Calculated properties

transition state for the gas-phase ligand-exchange reaction WOCl4 + Ga(CH3)3 → WO(CH3)Cl3 + Ga(CH3)2Cl, singlet path, step 2 of 2 / ωB97X-D3(BJ) / scissile W–Cl bond distance: 2.71 angstrom / Mayer bond index of the W-Cl bond that the reaction cleaves: 0.39 / scissile Ga–C bond distance: 2.54 angstrom / Mayer bond index of the Ga-C bond that the reaction cleaves: 0.15 / W-C bond distance (bond that forms during the reaction): 2.25 angstrom / Mayer bond order (MBO) of the W–C bond created during the reaction: 0.89
amorphous InGaZnO_x (In/Ga/Zn molar ratio 1/1/4), O atom (bonded to 1 In, 1 Ga and 1 Zn; 2.92 Å from the defect) at an O vacancy holding two H (charge 0; as two H on metals; the missing O was bonded to 1 In, 1 Ga and 2 Zn; nearest metals Ga at 1.8 Å, Zn at 2.1 Å, In at 2.4 Å, Zn at 2.6 Å and Ga at 3.3 Å) / r2SCAN meta-GGA (remark: such values missed their lab check; a learned potential made the glass) / oxygen-17 quadrupolar coupling C_Q: 4.99 MHz / η (EFG): 0.54
diffusion of Be along the coincidence interface between Rh(111) and Ti-terminated TiN(111), matched at 16:13 surface cells, rotated by 13.9°, TiN strained by -0.4% and -0.4% / DFT (PBEsol) (remark: the same calculation in r2SCAN missed its lab check; an idealized interface) / E_a along [-101], with any defect formation energy included: 2.84 eV / E_a along [1-21], with any defect formation energy included: 2.84 eV
HfZrO4 in Pc, La on Hf's site next to Y on Zr's site, polar orthorhombic phase, Hf and Zr in alternate (001) planes, charge -1, spin 1/2, about C1 symmetry, nucleus: Y with 7 O at 2.16 to 2.37 Å, part of the defect, 6.97 Å from the atom with the most spin / PBEsol on HSE06 geometries (remark: this charge is never the stable one; the defect's images may have set the spin's place) / N↑ − N↓ in the atom's Voronoi cell: 0.000 electrons
thermal ALD of Ir on Ir(211) using sequential pulses of (MeCp)Ir(CHD), O2 and H2, doses: 10 Pa for 2 s then 100 Pa for 10 s then 100 Pa for 10 s, with 5 s purges, chd: 1,3-cyclohexadiene / a mean-field microkinetic model on rev-vdW-DF2 (worse than guessing on published processes) (remark: this model missed its lab check; every site acts as a step edge in the model; the precursor already loosens a ligand as it lands; the model has no sink for the precursor's carbon, so any that stays limits growth; by-products leave only because the model's crowding weakens their binding; self-limited growth, with solid C favoured; not yet steady; growth that counts as self-limited may still rise with the dose) / net Ir gain per ALD cycle at a substrate temperature of 200 °C: 1.6 atoms/nm²
threefold-coordinated Si atom with one dangling bond and three Si neighbours, near the interface between HfO2 and Si(001), 0.6 Å into the Si from interface 1, the upper (001) face of Si against HfO2, total charge +1, reaction: Si-H → bare Si + H in a nearby bond / HSE06 hybrid DFT (remark: one path at one site in one model; this method missed its lab check) / transition-state energy relative to the neutral passivated site and a hole at the Si valence-band maximum: 2.16 eV / relative energy of the final state, referenced to the neutral passivated site and a Si VBM hole: 1.19 eV
Sb at the Σ5 (001) twist grain boundary in bcc Mo, one solute atom per 0.99 nm² / r2SCAN meta-GGA (remark: not checked against measurements) / surface segregation energy from a substitutional site in bulk Mo, solute left at its as-cleaved site (negative if bound): -3.09 eV
a-In-Ga-O (cation ratio In:Ga = 1:2), Ga atom (bonded to 4 O; 3.39 Å from the defect) at interstitial H (charge -1; as a hydroxyl; nearest metals Ga at 2.5 Å, Ga at 2.6 Å, In at 2.6 Å, Ga at 2.8 Å and In at 2.8 Å) / HSE06 on r2SCAN geometries (remark: such values missed their lab check; a learned potential made the glass; metals trap two of the electrons, and in HSE06 such forms are almost never as stable as charge +1; includes a lasting rearrangement of the glass) / C_Q (e²qQ/h) of ⁷¹Ga: -9.3 MHz
amorphous InGaZnO_x (In/Ga/Zn molar ratio 1/2/1), In atom (neighbours O at 2.10, 2.15, 2.15, 2.18, 2.20 and 2.27 Å; nearest metal In at 3.17 Å; 4.59 Å from the defect) at an O vacancy holding one H (charge 0; as H on metal; the missing O was bonded to 1 In, 2 Ga and 1 Zn; nearest metals Ga at 1.8 Å, In at 1.9 Å, Zn at 2.6 Å, Ga at 2.6 Å and In at 3.6 Å) / HSE06 on r2SCAN geometries (remark: a learned potential made the glass; this form is never the stable one in HSE06) / l = 0 component of the spin population in the atom's PAW augmentation sphere: 0.003 electrons / spin-up minus spin-down p occupancy of the atom's PAW sphere: 0.002 electrons / d component of the site-projected spin magnetisation (PAW sphere): 0.001 electrons
ditantalum nitride in P-31m, #162, vacancy-assisted Pt migration, on Ta's site, paired with a vacancy of Ta / PBEsol on r2SCAN geometries (remark: the same calculation in r2SCAN missed its lab check) / extrinsic diffusion activation energy (fixed vacancy concentration): 3.10 eV
clean (10-10) facet of wurtzite-phase ZnO, reaction GaMe3 → GaMe2* + Me* (dissociative adsorption), 1.34 nm² cell / r2SCAN+rVV10 / Ga–O distance for the bond formed in the reaction, in the product: 2.03 angstrom / C–Zn distance for the bond formed in the reaction, in the product: 1.97 angstrom
hydroxylated monoclinic HfO2(001) (bridging OH density 7.6 nm⁻²), band of the antisymmetric Hf-O stretch of OH bonded to two Hf (3 modes per cell) at the reacting site after the step O-H* + HfCl4 → O-HfCl3* + HCl, 1.1 nm² cell / DFT (PBEsol) (remark: the product may have lower forms) / average bond length for the stretching mode: 2.118 angstrom
cadmium telluride, W at the Cd position (W(Cd)), in its lowest form at each charge / HSE06 hybrid DFT (remark: not checked against measurements) / formation energy change ΔE_form at the VBM for defect charge +1 and a -1.5% hydrostatic change in cell volume: -11 meV / formation energy change ΔE_form at the VBM for defect charge +1 and a +1.5% hydrostatic change in cell volume: 10 meV / change in defect formation energy at -2% biaxial strain in the (001) plane, most favorable orientation, charge state +1, Fermi level at the VBM: -31 meV / change in defect formation energy at +2% biaxial strain in the (001) plane, most favorable orientation, charge state +1, Fermi level at the VBM: 40 meV / formation enthalpy change of the defect in charge state +1 with uniaxial loading along [110] to -1% strain, preferred orientation, Fermi energy at the valence-band edge: 22 meV / formation enthalpy change of the defect in charge state +1 with uniaxial loading along [110] to +1% strain, preferred orientation, Fermi energy at the valence-band edge: -10 meV
SiF3/CoSi2(110) with mixed Co/Si termination / rev-vdW-DF2 / Bader net charge Q_ads: -0.13 e / adsorbate-induced work function change, one adsorbate per 1.21 nm²: 0.68 eV / wavenumber of the stiffest harmonic adsorbate mode: 854 cm^-1
Os2Al3 in I4/mmm, #139, isolated [110] nanowire with a diameter of 0.77 nm, made, 15 atoms per repeat, as Al9Os6 / PBEsol on rescaled r2SCAN geometries / largest atomic moment, m_max: 0.23 Bohr magnetons / minimum local magnetic moment (negative if antiparallel to the largest): 0.00 Bohr magnetons / net magnetic moment per 15-atom cell (sum of atomic moments): 0.98 Bohr magnetons
(B, Lu) co-doped layered hexagonal AlN with 16.7% B and 16.7% Lu on the cation sites, layers held flat, stress-free, one quasi-random Al32B8Lu8N48 cell / r2SCAN meta-GGA (remark: not checked against measurements) / lattice parameter a: 3.266 angstrom / c-axis length: 4.675 angstrom
thermal ALD process for Mo5Si3 with MoF5 as the first precursor and SiH3Cl as the second reactant on Si-terminated Mo5Si3(110), doses: 10 Pa for 2 s then 100 Pa for 10 s, with 5 s purges / a mean-field microkinetic model on rev-vdW-DF2 (worse than guessing on published processes) (remark: this model missed its lab check; growth from the precursor alone may be false; some by-products' volatility is assumed; saturation is unsure, as dense layers rebuild the surface; no growth of Mo5Si3; that may be false, as this functional puts deposition too far uphill; the outcome rests on a by-product's vapour pressure, which is very unsure) / net Mo gain per ALD cycle at a substrate temperature of 100 °C: 0.00 atoms/nm² / net Si gain per ALD cycle at a substrate temperature of 100 °C: 0.00 atoms/nm²
gas-phase conversion of W(NH2)Br4 to W(NH2)2Br3 via protonolysis by NH3 with release of HBr / ωB97M-V//ωB97X-D3(BJ) (remark: this method missed its lab check on transition metals' reaction enthalpies; strong spin-orbit coupling is left out) / ΔH_rxn at 298 K: 9.1 kJ mol⁻¹ / ΔG_rxn (100 °C, 1 bar): 11.9 kJ mol⁻¹ / ΔG_rxn (200 °C, 1 bar): 12.0 kJ mol⁻¹ / ΔG_rxn (300 °C, 1 bar): 12.0 kJ mol⁻¹ / ΔG_rxn (400 °C, 1 bar): 11.7 kJ mol⁻¹
organosilicate glass (SiCOH) with one methyl group to three Si (modelled as Si30C10O55H30), reaction Si-CH3 + H2S → Si-SH + CH4 of one molecule with one Si-CH3 bond, at one 1.84 Å bond picked for a low transition state, with the attacked Si bonded to 3 O and 1 C, and the leaving C to 3 H and 1 Si at angles of 109°, 111° and 112° to the bond / rev-vdW-DF2 on r2SCAN+rVV10 geometries (remark: barely checked against measurements; the glass is a bond-switching model; probably about 0.2 eV too low, to judge by coupled cluster on molecules) / barrier height ΔE‡ relative to the infinitely separated molecule and glass: 1.90 eV / E_a (from the molecule's lowest state next to the bond): 2.37 eV
Ga3AlP4 in P-43m, #215, Na at the Ga position (Na(Ga)), an ordered alloy / DD-RSH-CAM / Na–Ga nearest-neighbour bond length for charge +4: 2.52 angstrom / Δr(Na) from the lattice site, q = +4: 2.42 angstrom / Na–P nearest-neighbour bond length for charge 0: 2.61 angstrom / Δr(Na) from the lattice site, q = 0: 0.29 angstrom / Na–P nearest-neighbour bond length for charge -1: 2.57 angstrom / Δr(Na) from the lattice site, q = -1: 0.26 angstrom
CH2CH(CH2)O* + O* → CH2CH(CH)O* + OH* on Pt(111) / rev-vdW-DF2 (remark: not checked against measurements) / reaction energy at infinite separation of the adsorbed species: 0.58 eV
Cl on O's site in amorphous Ga-Zn oxide (Ga:Zn = 1:1), at an O site originally bonded to Ga at 1.85 Å, Ga at 1.89 Å, Zn at 1.97 Å / r2SCAN meta-GGA (remark: a learned potential made the glass; not checked against measurements; one site in one model; one of its charges may have a lower form; includes a lasting rearrangement of the glass) / trap depth E_c − E_t (1+/1-): -0.52 eV
clean titanium (0001) surface, ordered monolayer of the phosphonic acid C10H6F17O3P (R-PO(OH)2 → RPO3H* + ½ H2, R = 1H,1H,2H,2H-perfluorodecyl) / BEEF-vdW on rev-vdW-DF2 geometries (remark: this kind of calculation missed its lab check; r2SCAN+rVV10's magnetism here may be an artefact; at one density or more, a packing with broken molecules is lower, so the layer may not last; at one density or more, without spin, though the layer may be magnetic; at one density or more, a packing that reacted further is lower, so the layer may not last) / surface coverage that minimizes the energy per molecule (out of 2.25, 2.69 and 3.37): 2.25 molecules/nm²
amorphous InGaZnO4 with 6.9 OH per nm², band of the Ga-O stretch of O bonded to Ga and W (one mode per cell) at the reacting site after the step O-H* + WF6 → O-WF5* + HF, 1.2 nm² cell / rev-vdW-DF2 (remark: not checked against measurements; one small patch, and a learned potential made the glass; the product may have lower forms; less sure, as it couples to atoms that were held) / out-of-plane IR intensity per cell: 10 km/mol
amorphous InGaZnO_x (In/Ga/Zn molar ratio 2/3/1), In atom (bonded to 7 O; to 6 O without the defect; 3.79 Å from the defect) at interstitial H (charge -1; as H on metal; nearest metals In at 1.9 Å, In at 1.9 Å, In at 2.8 Å, Ga at 3.0 Å and Ga at 3.1 Å) / HSE06 on r2SCAN geometries (remark: such values missed their lab check, which had only other elements; a learned potential made the glass; usually not the lowest form at this charge; includes a lasting rearrangement of the glass) / ¹¹⁵In quadrupolar coupling constant C_Q: -101 MHz
acid hydrolysis of the Ge–Si bond in the SiGe cluster model GeH3-SiH3 by aqueous H3O⁺, 3 further explicit waters, etchant at 1 mol/L, an alternative to the lowest path found, dissociative path / ωB97M-V/C-PCM//B3LYP-D4 (remark: this method missed its lab check; rough, as a constrained structure stands in for a saddle; ωB97M-V's barriers for Ge and SiGe are far above those from measured etch rates) / effective activation Gibbs energy at 25 °C (maximum rise above the lowest preceding minimum, reactants included): 212.6 kJ mol⁻¹
amorphous Ga-Zn oxide (Ga:Zn = 2:1), O atom (bonded to 2 Ga and 1 Zn; 3.29 Å from the defect) at an O vacancy holding two H (charge 0; as two H on metals; the missing O was bonded to 3 Ga; nearest metals Ga at 1.8 Å, Ga at 2.1 Å, Ga at 2.2 Å, Zn at 3.4 Å and Ga at 3.5 Å) / HSE06 on r2SCAN geometries (remark: such values missed their lab check; a learned potential made the glass) / oxygen-17 quadrupolar coupling C_Q: 5.46 MHz
Os in P63/mmc, Co on Os's site at the I2 stacking fault on (0001) / r2SCAN meta-GGA (remark: not checked against measurements; the reference site may not be converged) / E_seg at the site nearest the fault plane, negative for binding: -0.148 eV
a single Sn adatom on W(110), with half a layer of O in threefold hollows (2×1), unreacted with the surface / r2SCAN+rVV10 (remark: this method missed its lab check) / energy released on adsorbing a free atom from vacuum (positive if exothermic): 3.58 eV
silicon carbide in P63mc, #186, He in an interstitial site at the C core of the sessile vacancy-type Frank partial, 4H polytype, Burgers vector 1/4[0001], line along ⟨11-20⟩, fault plane (0001), lowest core structure found, one defect per 12.3 Å of line / HSE06 on r2SCAN geometries (remark: not checked against measurements; an electronic state is unsure) / ground-state charge of the core-segregated defect with E_F at the middle of the band gap: 0.00 e / stable q (bulk site, E_F − E_V = E_g/2): 0.00 e / (+2/0) transition level above the bulk valence band maximum for the defect at the dislocation core: 1.04 eV
amorphous InGaZnO_x (In/Ga/Zn molar ratio 3/2/1), O atom (bonded to 1 In, 1 Ga and 1 Zn at 1.83 to 2.03 Å), defect-free, quenched sample 7 / HSE06 on r2SCAN geometries (remark: such values missed their lab check; a learned potential made the glass) / oxygen-17 quadrupolar coupling C_Q: 5.66 MHz
Ti-doped polar orthorhombic Hf0.25Zr0.75O2 (Pca2₁) with Ti on 3.12% of cation sites, stress-free, one quasi-random Zr24Hf7TiO64 cell, uniform polarization reversal with oxygen crossing the cation planes, through Pbcm / r2SCAN+rVV10 (remark: this method missed its lab check; real films switch at far lower fields) / forward-switching intrinsic E_c, from the steepest gradient of the energy–polarization path: 13.9 MV/cm / E_c,int from the path's maximum slope, backward direction: 13.8 MV/cm